Within GGA-PBEsol, Sr₆N₂BiSb in #225 is found to have a Hill-averaged shear modulus GH of 40.61 GPa, a polycrystalline Young's modulus (Hill) of 95.48 GPa, a highest Γ-point phonon frequency of the simulation cell of 385.3 cm-1, a mixing enthalpy with respect to Pm3̄m Sr₃NBi and Pm3̄m Sr₃NSb of 0.597 meV atom⁻¹, a Poisson's ratio νH in the Hill approximation of 0.176 and a vL (polycrystal) of 4.395 km s⁻¹.
GaB4As3PSb in P1 was studied in PET-OMAD-S (machine-learned potential), where its Hill-averaged shear modulus GH equals 83.67 GPa, its polycrystalline Young's modulus (Hill) equals 202.2 GPa, its highest Γ-point phonon frequency of the simulation cell equals 699.2 cm-1, its mixing enthalpy with respect to I4̄ GaB₄P₄Sb and I4̄ GaB₄As₄Sb equals 1.553 meV atom⁻¹, its Poisson's ratio νH in the Hill approximation equals 0.208 and its empirical Vickers hardness estimate equals 12.63 GPa.
Within MACE-MPA-0 (machine-learned potential), Sc3HfTiN4 in C2/m is found to have a Hill-averaged shear modulus GH of 78.13 GPa, a polycrystalline Young's modulus (Hill) of 201.6 GPa, a highest Γ-point phonon frequency of the simulation cell of 583.8 cm-1, a mixing enthalpy with respect to R3̄m Sc₃Hf₂N₄ and R3̄m Sc₃Ti₂N₄ of 3.885 meV atom⁻¹, a Poisson's ratio νH in the Hill approximation of 0.290 and a vL (polycrystal) of 6.552 km s⁻¹.
Within PET-OMat-S+D3(BJ) (machine-learned potential), MgVO3 in Cmcm is found to have a Hill-averaged shear modulus GH of 31.31 GPa, a polycrystalline Young's modulus (Hill) of 85.99 GPa and a Poisson's ratio νH in the Hill approximation of 0.373.